Simulation summary

Within r²SCAN, hexagonal Nb₄SnC₂Se (P6̄m2) is found to have a reflectance (450 nm) of 44 %, a reflectance (550 nm) of 55 %, a reflectance (633 nm) of 58 % and a reflectance (650 nm) of 60 %.

hexagonal CaZrPt₂As₂ (P6₃/mmc) was studied in r²SCAN, where its reflectance (450 nm) equals 40 %, its reflectance (550 nm) equals 33 %, its reflectance (633 nm) equals 36 % and its reflectance (650 nm) equals 35 %.

orthorhombic SrRhAs₂ (Imm2) was studied in r²SCAN, where its reflectance (450 nm) equals 43 %, its reflectance (550 nm) equals 43 %, its reflectance (633 nm) equals 39 % and its reflectance (650 nm) equals 39 %.

tetragonal YAsS (P4/nmm) was studied in r²SCAN, where its reflectance (450 nm) equals 25 %, its reflectance (550 nm) equals 45 %, its reflectance (633 nm) equals 59 % and its reflectance (650 nm) equals 60 %.

Within r²SCAN, monoclinic CaYAuSe₃ (P2₁/m) is found to have a reflectance (450 nm) of 31 %, a reflectance (550 nm) of 28 %, a reflectance (633 nm) of 26 % and a reflectance (650 nm) of 26 %.

hexagonal KMo₃S₃ (P6₃/m) was studied in r²SCAN, where its reflectance (450 nm) equals 44 %, its reflectance (550 nm) equals 35 %, its reflectance (633 nm) equals 34 % and its reflectance (650 nm) equals 34 %.

hexagonal BaPd₂Ga (P6₃/mmc) was studied in r²SCAN, where its reflectance (450 nm) equals 45 %, its reflectance (550 nm) equals 43 %, its reflectance (633 nm) equals 52 % and its reflectance (650 nm) equals 53 %.

Within r²SCAN, La2Pt3ZnGe4 (P-4m2) is found to have a reflectance (450 nm) of 46 %, a reflectance (550 nm) of 47 %, a reflectance (633 nm) of 42 % and a reflectance (650 nm) of 43 %.

Within r²SCAN, monoclinic Y₂CuS₄ (P2₁/m) is found to have a reflectance (450 nm) of 26 %, a reflectance (550 nm) of 24 %, a reflectance (633 nm) of 25 % and a reflectance (650 nm) of 27 %.

tetragonal Sr₃Mn₂O₅Cl₂ (I4/mmm) was studied in r²SCAN+U, where its reflectance (450 nm) equals 11 %, its reflectance (550 nm) equals 9 %, its reflectance (633 nm) equals 21 % and its reflectance (650 nm) equals 22 %.

rhombohedral Ag₃Pt₃Te₈ (R3̄m) was studied in r²SCAN+rVV10, where its reflectance (450 nm) equals 42 %, its reflectance (550 nm) equals 44 %, its reflectance (633 nm) equals 45 % and its reflectance (650 nm) equals 45 %.

hexagonal Y₂ScZn₆ (P6/mmm) was studied in r²SCAN, where its reflectance (450 nm) equals 34 %, its reflectance (550 nm) equals 52 %, its reflectance (633 nm) equals 60 % and its reflectance (650 nm) equals 61 %.

Within r²SCAN, ZrAgAuIn (F-43m) is found to have a reflectance (450 nm) of 54 %, a reflectance (550 nm) of 52 %, a reflectance (633 nm) of 46 % and a reflectance (650 nm) of 46 %.

tetragonal V₂CrCo (P4/mmm) was studied in r²SCAN, where its reflectance (450 nm) equals 59 %, its reflectance (550 nm) equals 59 %, its reflectance (633 nm) equals 54 % and its reflectance (650 nm) equals 53 %.

Within r²SCAN, monoclinic Pd₈AuIn₂ (C2/m) is found to have a reflectance (450 nm) of 54 %, a reflectance (550 nm) of 59 %, a reflectance (633 nm) of 62 % and a reflectance (650 nm) of 63 %.

Within r²SCAN, cubic NaBa₃Si₂₃ (Pm3̄n) is found to have a reflectance (450 nm) of 45 %, a reflectance (550 nm) of 32 %, a reflectance (633 nm) of 27 % and a reflectance (650 nm) of 28 %.

Within r²SCAN, Sr2InSn (P21/m) is found to have a reflectance (450 nm) of 46 %, a reflectance (550 nm) of 46 %, a reflectance (633 nm) of 46 % and a reflectance (650 nm) of 46 %.

ThSi2-type gadolinium disilicide was studied in r²SCAN, where its reflectance (450 nm) equals 53 %, its reflectance (550 nm) equals 57 %, its reflectance (633 nm) equals 64 % and its reflectance (650 nm) equals 65 %.

Within r²SCAN, tetragonal VCrIr₂ (P4/mmm) is found to have a reflectance (450 nm) of 62 %, a reflectance (550 nm) of 63 %, a reflectance (633 nm) of 63 % and a reflectance (650 nm) of 64 %.

Within r²SCAN+rVV10, monoclinic RbPTeSe₃ (C2/m) is found to have a reflectance (450 nm) of 29 %, a reflectance (550 nm) of 26 %, a reflectance (633 nm) of 23 % and a reflectance (650 nm) of 23 %.

Within r²SCAN, Hf5AuSb3 (P63/mcm) is found to have a reflectance (450 nm) of 46 %, a reflectance (550 nm) of 52 %, a reflectance (633 nm) of 54 % and a reflectance (650 nm) of 54 %.

orthorhombic VFe₄Ni₃ (Immm) was studied in r²SCAN, where its reflectance (450 nm) equals 63 %, its reflectance (550 nm) equals 66 %, its reflectance (633 nm) equals 66 % and its reflectance (650 nm) equals 66 %.

Within r²SCAN, orthorhombic Nb₄BC₂ (Cmcm) is found to have a reflectance (450 nm) of 47 %, a reflectance (550 nm) of 53 %, a reflectance (633 nm) of 58 % and a reflectance (650 nm) of 58 %.

orthorhombic Ag₈In₄Ga (Pmm2) was studied in r²SCAN, where its reflectance (450 nm) equals 75 %, its reflectance (550 nm) equals 80 %, its reflectance (633 nm) equals 82 % and its reflectance (650 nm) equals 83 %.